Calculated properties

HISS predicts that an O vacancy–N complex in the interface region of SiO2 on Si(001), model no. 3 (1.8 Å into the amorphous SiO2 from interface 1) (remark: one site in one model; includes a wider rearrangement of the stack; the defect moves or rebonds away from this site; its depth differs with its charge; not checked against measurements) has an E(products) − E(reactants) for passivation by atom exchange with molecular N2, with εF at silicon midgap of -1.92 eV and an energy change on passivation by NH3, giving off 3/2 H2, with the Fermi level at the centre of the silicon band gap (negative if energy is released) of -0.69 eV.